| Crystal | Space group | Case | Theory | Remark | Result |
|---|---|---|---|---|---|
| CaTi2O5 | P21 | put: donor, on: anion, density: saturated, kelvin: 300, level: hse06-edges | py-sc-fermi, on r2SCAN's energies with HSE06's band edges | - | log10 of the free electrons per cm³ at 300 K 21.2; Fermi level at 300 K, below the conduction-band bottom -0.54 eV |
| alpha-bismuth pyrostannate | Cc | put: donor, on: anion, density: saturated, kelvin: 300, level: hse06-edges | py-sc-fermi, on r2SCAN's energies with HSE06's band edges | or less | log10 of the free electrons per cm³ at 300 K 3.7 |